MgZnCd2Se4 on GaInAs2 (ε = −2%) with cation-first stacking | PBEsol | barrier layer strain (absolute value) 2.99 %